crystal	symmetry	functional	α$_{sol}$ (flat surface) [%]	−ε$_1$/ε$_2$ at 633 nm	reflectivity at 633 nm [%]
Y$_3$H$_2$S$_3$	I4/mmm, #139	r2SCAN+rVV10	71	0.00	11